First-principles data

IrSi in Pnma, orthorhombic, V_Si–C complex, C adjacent to 4 Ir; DFT-r2SCAN (remark: not checked against measurements); vacancy trapping energy of interstitial carbon neglecting zero-point energy (positive when trapping is favorable): 1.86 eV; E_b of interstitial C to the vacancy (with ZPE, E_b > 0 for attraction): 1.88 eV
Ni3Al in Pm-3m, C trapped at a vacancy of Ni, C next to 5 Ni; DFT-r2SCAN (remark: not checked against measurements; run without spin, though r2SCAN would give the crystal moments); vacancy trapping energy of interstitial carbon neglecting zero-point energy (positive when trapping is favorable): 0.17 eV; E_b of interstitial C to the vacancy (with ZPE, E_b > 0 for attraction): 0.18 eV
ScAl3 in Pm-3m, cubic, V_Al–C complex, C adjacent to 3 Al and 2 Sc; r²SCAN+rVV10 on rescaled r²SCAN geometries (remark: not checked against measurements); vacancy trapping energy of interstitial carbon neglecting zero-point energy (positive when trapping is favorable): 0.11 eV; vacancy trap binding energy for the carbon interstitial (attraction positive, r2SCAN ZPVE included): 0.11 eV
Al3Ti in I4/mmm, tetragonal, V_Ti–C complex, C adjacent to 4 Al and 1 Ti; RPBE on rescaled r²SCAN geometries (remark: not checked against measurements; a site further from the vacancy may bind it more); vacancy trapping energy of interstitial carbon neglecting zero-point energy (positive when trapping is favorable): -0.40 eV; vacancy trap binding energy for the carbon interstitial (attraction positive, r2SCAN ZPVE included): -0.39 eV